Simulation summary

Compound, Space group, Functional, Result
nickel diantimonide (NiSb2), "Fm-3m, No. 225", optB88-vdW, density of states within about 0.2 eV of the Fermi energy 0.378 states/eV per atom; average Fermi velocity 5.792 10⁵ m/s; polycrystalline shear modulus in the Voigt-Reuss-Hill approximation 16.59 GPa; polycrystalline Young's modulus (Hill) 46.70 GPa; elastic tensor component C11 149.7 GPa; elastic tensor component C12 51.09 GPa
Zr3S2Se3Te, "P3m1, No. 156", rVV10, wavenumber of the lowest-lying optical phonon at the Brillouin zone centre (negative if imaginary) 20.95 1/cm